Calculated properties

With LDA, we obtain for the (100) facet of Mn2Sb (space group P4/nmm, no. 129) (7.7 Å slab) (remark: not the ground state) a work function φ of 4.29 eV.
Calculations on the (11-20) facet of ZrTiNbN3 (space group P3m1, no. 156) (4.6 Å slab) with MACE-MPA-0 (machine-learned potential) yield a surface energy of 2.37 J/m^2.